First-principles data

crystal  symmetry  system  theory  remark  result
La₃NPBi  P2₁/m  (110) surface, 7.7 Å slab  SOGGA  doubtful: it includes the strain energy of another functional's geometry  specific surface energy 0.8 J m-2
Cs₂KMoBr₄Cl₂  I4/mmm  -  revTPSS  doubtful: it includes the strain energy of another functional's geometry  E_f -1.5 eV atom⁻¹
CaMgCu  P-62m  (10-10) surface, 13.0 Å film  SevenNet-l3i5 (machine-learned potential)  -  specific surface energy 0.5 J m-2
TaMoN₂  P-3m1  (11-20) surface, 8.6 Å slab  mBEEF  doubtful: it includes the strain energy of another functional's geometry  specific surface energy 2.3 J m-2
orthorhombic Mo₂C  -  substitutional B on the C site (B_{C}), substitution level 1/8  PBEsol  -  average DOS within approximately ±0.4 eV of the Fermi level 0.548 states/eV per atom
TiMo2Ge6  C222  Si substituting for Ge (next to 5 Ge, 2 Mo and 3 Ti), 1 in 24  PBEsol  -  average DOS within approximately ±0.4 eV of the Fermi level 0.400 states/eV per atom
Cd3HgS3Se  Cm  (010) surface, 6.3 Å film  vdW-DF2  -  electron affinity 4.7 eV
RhCu₅  C2/m  (010) surface, 7.3 Å slab  GAM  -  average DOS within approximately ±0.2 eV of the Fermi level 0.476 states/eV per atom